Computed values

gas-phase ion-pair formation e⁻ + ZnCl2(SMe2) → ZnCl(SMe2)⁺ + Cl⁻ + e⁻
functional: r2SCAN-D4//ωB97X-D3(BJ)
remark: not checked against measurements
thermodynamic threshold (T = 0 K): 7.02 eV

gas-phase dissociative electron attachment e⁻ + SiHMe(OEt)2 → SiMe(OEt)2 + H⁻
functional: ωB97M-V//ωB97X-D3(BJ)
remark: not checked against measurements
thermodynamic threshold (T = 0 K): 3.34 eV

dissociative electron capture by gaseous SnF2(NH2) to form the SnF2⁻ anion and neutral NH2
functional: PBE0-D3(BJ)//ωB97X-D3(BJ)
remark: not checked against measurements
thermodynamic threshold (T = 0 K): -0.04 eV

dissociative attachment of a free electron to HOI (gas phase, products OH⁻ and I)
functional: ωB97M-V//ωB97X-D3(BJ)
remark: not checked against measurements
thermodynamic threshold (T = 0 K): 0.23 eV

dissociative electron capture by gaseous TiH3(SH) to form the TiH3⁻ anion and neutral SH
functional: PBE0-D3(BJ)//ωB97X-D3(BJ)
remark: not checked against measurements
thermodynamic threshold (T = 0 K): 2.02 eV

gas-phase negative-ion formation process GeH + e⁻ → H + Ge⁻
functional: PBE0-D3(BJ)//ωB97X-D3(BJ)
remark: not checked against measurements
thermodynamic threshold (T = 0 K): 1.42 eV

production of NH2⁻ plus Si(NH2)2 by dissociative attachment of a free electron to vapor-phase Si(NH2)3
functional: ωB97M-V//ωB97X-D3(BJ)
remark: not checked against measurements
thermodynamic threshold (T = 0 K): 1.60 eV

the gas-phase dissociative electron attachment e⁻ + AlMe2F → AlMeF + CH3⁻
functional: r2SCAN-D4//ωB97X-D3(BJ)
remark: not checked against measurements
thermodynamic threshold (T = 0 K): 3.41 eV

dissociative electron ionisation of an isolated PtO(OH) molecule into PtO⁺, neutral OH and 2 outgoing electrons
functional: PBE0-D3(BJ)//ωB97X-D3(BJ)
remark: not checked against measurements
thermodynamic threshold (T = 0 K): 13.14 eV

the gas-phase dissociative ionization e⁻ + SiMe3(OtBu) → SiMe3 + OtBu⁺ (rearranged) + 2 e⁻
functional: B2GP-PLYP-D3(BJ)//ωB97X-D3(BJ)
remark: not checked against measurements
thermodynamic threshold (T = 0 K): 10.89 eV

gas-phase dissociative ionization e⁻ + Se(vinyl)2 → Se(vinyl) + C2H3⁺ + 2 e⁻
functional: B2GP-PLYP-D3(BJ)//ωB97X-D3(BJ)
remark: not checked against measurements
thermodynamic threshold (T = 0 K): 11.61 eV

gas-phase ion-pair formation e⁻ + LaH(OMe)2 → LaH(OMe)⁺ + OCH3⁻ + e⁻
functional: ωB97M-V//ωB97X-D3(BJ)
remark: not checked against measurements
thermodynamic threshold (T = 0 K): 8.44 eV

gas-phase electron-impact dissociative ionization RuF(CO)2 + e⁻ → F⁺ + Ru(CO)2 + 2e⁻
functional: ωB97M-V//ωB97X-D3(BJ)
remark: not checked against measurements
thermodynamic threshold (T = 0 K): 22.29 eV

gas-phase electron-impact dissociative ionization ReO2F3 + e⁻ → O⁺ + ReOF3 + 2e⁻
functional: ωB97M-V//ωB97X-D3(BJ)
remark: not checked against measurements
thermodynamic threshold (T = 0 K): 19.19 eV

the gas-phase dissociative ionization e⁻ + SnF3Cl → SnF2Cl + F⁺ + 2 e⁻
functional: ωB97M-V//ωB97X-D3(BJ)
remark: not checked against measurements
thermodynamic threshold (T = 0 K): 21.99 eV

the gas-phase dissociative ionization e⁻ + NiCp(allyl) → Ni(allyl)⁺ + Cp + 2 e⁻
functional: B2GP-PLYP-D3(BJ)//ωB97X-D3(BJ)
remark: not checked against measurements
thermodynamic threshold (T = 0 K): 10.62 eV